Simulation summary

rev-vdW-DF2 run on 3C-SiC [F-43m] finished: energy relative to the R3m phase = -555.9 meV atom⁻¹